Task: estimate the HSE06 result for monoclinic La₂NiGaO₆ in C2/m ((010)-layered antiferromagnetic order).
Answer: net spin moment 0.00 μB/atom

Task: estimate the r2SCAN result for Ni5Sn in C2/m (spins alternating (010) planes).
Answer: net spin moment 0.00 μB/atom

Q: What does r2SCAN give for rhombohedral KTlInTiCl₆ in R3 ((11-20) plane strained biaxially by +2%)?
A: The net spin moment is 0.10 μB/atom.

Task: estimate the HSE06 result for tetragonal Sc₄Mn₄PbSi₃ in I4mm ((110)-layered antiferromagnetic order).
Answer: net spin moment 0.00 μB/atom

Task: estimate the rVV10 result for monoclinic TiTa₂VS₈ in P2/m.
Answer: net spin moment 0.13 μB/atom

Task: estimate the PBEsol result for tetragonal CaMnO₂ in P4/mmm (parallel spin configuration).
Answer: net spin moment 0.81 μB/atom

Task: estimate the PBEsol result for cubic NbMn₂Ga in Fm-3m (constrained to the MoMn₂Ga lattice).
Answer: net spin moment 0.49 μB/atom

Q: What does rSCAN give for cubic V₂Ti₂O₇ in Fd-3m?
A: The net spin moment is 0.36 μB/atom.

Q: What does r2SCAN give for orthorhombic Ni₅Ag₃ in Cmmm (constrained to the Ni₅Cu₃ lattice)?
A: The net spin moment is 0.27 μB/atom.

Task: estimate the HSE06 result for monoclinic CoPtAl₂ in P2₁.
Answer: net spin moment 0.29 μB/atom

Q: What does r2SCAN give for orthorhombic Mn₅Al₆ in Immm?
A: The net spin moment is 1.29 μB/atom.

Task: estimate the r2SCAN result for hexagonal UCoAl in P-62m.
Answer: net spin moment 0.53 μB/atom

Q: What does AM05+SOC give for CsMoSO6 in P312?
A: The net spin moment is 0.04 μB/atom.

Task: estimate the AM05+SOC result for rhombohedral Fe₃Si₂ in R-3m ((0001) plane strained biaxially by -2.25%).
Answer: net spin moment 0.92 μB/atom

Q: What does r2SCAN give for ErSH in P-6m2?
A: The net spin moment is 1.00 μB/atom.

Q: What does PBEsol give for tetragonal VMoCo₈ in P4/m?
A: The net spin moment is 0.72 μB/atom.

Task: estimate the HISS result for TaNb2MoCo8 in P3m1 (at 10 GPa) (remark: doubtful: the cell isn't fully relaxed).
Answer: net spin moment 1.61 μB/atom

Task: estimate the MS-PBEl result for hexagonal V₂CrB₆ in P6/mmm.
Answer: net spin moment 0.13 μB/atom

Task: estimate the PBEsol result for orthorhombic FeAg₃F₇ in Cmmm ([100]–[001] shear strain: +3.6%).
Answer: net spin moment 0.36 μB/atom

Task: estimate the optB86b-vdW+U result for cubic Sr₂MnReO₆ in Fm-3m (remark: doubtful).
Answer: net spin moment 0.38 μB/atom
In experiments on Sr2MnReO6 (double perovskite, P21/c), the saturation moment per atom is 0.28 μB (4.2 K, at 5 T).

Task: estimate the r2SCAN result for USn2 in Cmmm.
Answer: net spin moment 0.86 μB/atom

Q: What does optPBE-vdW give for L12 Fe₃Ga in Pm-3m (uniaxial [111] strain of -1.5%)?
A: The net spin moment is 1.73 μB/atom.

Q: What does HSE06 give for Ni3Co in P63/mmc (+1.2% biaxial strain in the (0001) plane)?
A: The net spin moment is 1.09 μB/atom.
In experiments on unstrained Co0.25Ni0.75 (alloy, Fm-3m), the saturation moment per atom is 0.89 μB.

Task: estimate the PBEsol result for rhombohedral tricobalt carbide in R-3c.
Answer: net spin moment 0.54 μB/atom

Q: What does PBEsol give for cubic NpMn₂ in Fd-3m (remark: doubtful)?
A: The net spin moment is 0.18 μB/atom.
As measured, NpMn2 (Laves phase, Fd-3m) has a saturation moment per atom of 0.133 μB (polycrystal, 5 K, extrapolated to saturation).

Q: What does PBEsol give for Pd3Co in P63/mmc (+1.5% biaxial strain in the (0001) plane, other dimensions held)?
A: The net spin moment is 0.78 μB/atom.
In experiments on unstrained Pd3Co (phase not stated), the saturation moment per atom is 0.85 μB (extrapolated to 0 K and infinite field, magnetic induction).

Task: estimate the PBEsol result for tetragonal MnZn₄Cd₂ in I4/mmm (remark: not the ground state).
Answer: net spin moment 0.03 μB/atom

Q: What does PBEsol+U+SOC give for tetragonal PrAg₂Ga₂ in I4/mmm?
A: The net spin moment is 0.42 μB/atom.

Task: estimate the r2SCAN result for tetragonal HfMn₂Ga₅ in I4/mmm (FM).
Answer: net spin moment 0.77 μB/atom

Task: estimate the PBEsol result for orthorhombic Ni₃Fe in Pmmn ((001) plane strained biaxially by -2%).
Answer: net spin moment 1.12 μB/atom
As measured, unstrained Fe0.25Ni0.75 (Pm-3m) has a saturation moment per atom of 1.22 μB (single crystal, 300 K, atomically ordered, volume magnetization).

Task: estimate the r2SCAN+rVV10 result for tetragonal Fe₃PdNi₁₂ in P4/mmm.
Answer: net spin moment 1.12 μB/atom

Task: estimate the LDA result for orthorhombic SrCo₂O₃ in Cmmm (remark: doubtful).
Answer: net spin moment 0.56 μB/atom